Computed values

r²SCAN gives a (110) slab of A15 Ti₃Ir a surface energy of 2.18 J/m2. r²SCAN gives Mg₈CrIr₇F₄₈ (R-3, no. 148) a density of 5.24 g/cm³, an energy above competing phases of 1 meV/atom and a cohesive energy of 4.28 eV/atom. r2SCAN+rVV10 predicts that a (102) slab of CsPI₃ (P2₁/c, no. 14) has a surface energy of 0.17 J/m2. a search for surface states (r2SCAN) gives Ga₃AlP₄ (I-42m, no. 121) (remark: may differ on a face or cut of like energy) a calculated semilocal surface band gap of 1.41 eV. HSE gives SnIrSe (P21/c) a calculated least direct gap of 1.36 eV. r²SCAN predicts that Zr2CoCuSn2 (P3m1) has a volume of 18.7 Å³/atom. PBE0 gives Ba4CaZnSi8B4O28 (Cm) a net magnetic moment of 0.00 μB/atom. r²SCAN predicts that Y₃AlSe₆ (Cmc2₁, no. 36) has a net magnetic moment of 0.00 μB/atom. r2SCAN+rVV10 predicts that BaSnO2 (P21/c) has a formation energy of -2.26 eV/atom. r2SCAN+rVV10 gives Y₆GaS₅ (C2/m, no. 12) a bulk modulus of 90 GPa. r2SCAN, against HSE06's band edges gives Ti on Zn's site in Zn3BeSe4 (P-43m) a defect's donor level, below the conduction-band bottom of 1.41 eV and a defect's deepest level, from the nearer band edge of 1.41 eV. r²SCAN predicts that Mn₅Co₃ (Im-3m, no. 229) has a density of 7.69 g/cm³, an energy above competing phases of 71 meV/atom, a cohesive energy of 3.93 eV/atom and a states at Fermi level of 0.15 per eV per atom.